Simulation summary

Task: estimate the r²SCAN on HSE06 geometries result for Cl_O-La_Zr in monoclinic ZrO₂ (charge -1, spin 1/2, on the O site with 3 Zr at a mean 2.09 Å, about C1 symmetry, nucleus: Zr with 7 O at 2.05 to 2.28 Å, 5.57 Å from the atom with the most spin) (remark: not checked against measurements).
Answer: ⁹¹Zr quadrupole coupling constant C_Q -25.5 MHz

Q: What does HISS give for N replacing O near the interface of an amorphous Al₂O₃ layer on amorphous In₃GaZn₂O₈ (0.1 Å from interface 1 in a-In₃GaZn₂O₈, coordinated by 1 Al, 1 Ga and 1 In) (remark: one site in one model; a metastable level in HSE06; the glass itself may hold the carrier; includes a wider rearrangement of the stack; not converged with the cell's size; its depth differs with its charge; the same calculation in HSE06 missed its lab check)?
A: The +2/+1 trap level above the valence band edge of amorphous In₃GaZn₂O₈ is 3.13 eV.

Task: estimate the optB88-vdW//rev-vdW-DF2 result for BH₂N(C(CH₃)(NCH(CH₃)₂))(CH(CH₃)₂)* → BHN(C(CH₃)(NCH(CH₃)₂))(CH(CH₃)₂)* + H* on Co(0001) (remark: the same calculation in rev-vdW-DF2 missed its lab check; a lower, chelated state may have been missed).
Answer: forward barrier E_a,fwd, referenced to the adsorbed reactant 0.50 eV

Q: What does r²SCAN+rVV10 give for W(110), with half a layer of O in threefold hollows (2×1), after adsorbing 21.2 F per nm² (1.13 nm² cell) (remark: a rebuilt layer, which a real surface needn't reach)?
A: The mean Bader charge of added F bonded to 1 W is -0.59 e and the d(F-W), mean for added F bonded to 1 W is 1.845 angstrom.

Task: estimate the DFT (PBEsol) result for Os solute substituting for Ta at the edge dislocation with Burgers vector 1/2⟨111⟩ in Ta (space group #229) (b = 1/2⟨111⟩, line direction ⟨112⟩, slip plane (110), defect spacing of 8.0 Å along the line).
Answer: nearest-neighbor distance of Os in the bulk 2.78 angstrom and Löwdin atomic charge on Os (bulk) 0.25 e

Task: estimate the rev-vdW-DF2 result for SiH₃CH₃* dissociating to CH₃* + SiH₃* on Si/Ti-terminated C54 TiSi₂(131) in the a < b < c axis convention (remark: this method missed its lab check; a lower path, on which other bonds change too, may exist).
Answer: forward barrier E_a,fwd, referenced to the adsorbed reactant 1.13 eV and transition-state level on the energy profile, with the gas-phase reactant as zero -0.05 eV

Q: What does HSE06//r²SCAN+rVV10 give for the removal of one surface atom as YBr3(g) on hydroxylated bixbyite Y2O3(111), with 3.1 bridging OH per nm², after replacing 3.1 OH per nm² by Br (1.94 nm² cell) (remark: not checked against measurements; an upper bound)?
A: The E_removal (easiest site found, any ligands from the surface) is 7.05 eV.

Q: What does rev-vdW-DF2 on r²SCAN+rVV10 geometries give for one W atom on defect-free freestanding single-layer 1T-PtSe₂ (remark: the same calculation in r2SCAN+rVV10 missed its lab check; may not be converged; at its deepest site the atom has taken the place of one Pt, which it pushed off)?
A: The binding energy at the most stable site, relative to the free atom (positive = bound) is 6.01 eV.

Q: What does ωB97M-V/SMD//B3LYP-D4 give for the first transition state in the aqueous cleavage of the W-O bond of WO2(OH)-OWO2OH (a cluster model of WO3) by HO2⁻ (keeping its O-O bond) (3 further explicit waters, etchant at 1 mol/L, a path on which the metal first binds the new group; at this point: W-O forms)?
A: The W(central)–O(leaving) Wiberg index is 0.71 and the forming-bond W–O Wiberg index is 0.03.

Task: estimate the transition-state theory on RPBE//r²SCAN+rVV10 result for the etch step (*O)SiF3 + COF2(g) → *OCOF + SiF4(g) (COF2 breaking the last Si-O back bond; once the site has reacted with 2 HF) on a-SiO₂ (4.1 F/nm²) (initial d(Si-F) = 1.56, 1.57, 1.57 Å and d(Si-O) = 1.60 Å at the reacting Si, 1.60 Å bond broken, cell area 1.45 nm²) (remark: r2SCAN+rVV10 missed its lab check on barriers; one patch of a glass that a learned potential made; one site of one small amorphous model; the surface is metastable, as it has a lower form).
Answer: common logarithm of the rate in s⁻¹ per empty site for crossing the barrier from the gas at 1 Torr and 25 °C -56.4, common logarithm of the rate in s⁻¹ per empty site for crossing the barrier from the gas at 1 Torr and 250 °C -32.4 and common logarithm of the rate in s⁻¹ per empty site for crossing the barrier from the gas at 1 Torr and 600 °C -19.5

Task: estimate the r²SCAN-D4//ωB97X-D3(BJ) result for the gas-phase proton-transfer reaction GeH₄ + CH₃SH → GeH₃SCH₃ + H₂ (remark: the same calculation in ωB97M-V missed its lab check on activation energies).
Answer: H(TS) − H(separated reactants) at 298 K on the singlet (S = 0) surface 188.1 kJ/mol

Q: What does DLPNO-CCSD(T)/CBS//B3LYP-D4 plus ωB97M-V/SMD solvation give for the Si-O hydrolysis step in acidic wet etching of SiO₂ (modeled by the SiF₃-OSi(OH)₃ cluster) with aqueous H₃O⁺ (1 explicit waters beyond the reactants, c(etchant) = 1 mol/L, associative) (remark: this method missed its lab check; with so few waters the separated reactants lie too high, so the etchant seems too reactive)?
A: The relative Gibbs energy of the post-reaction complex (25 °C, separated reactants as zero) is 54.4 kJ/mol.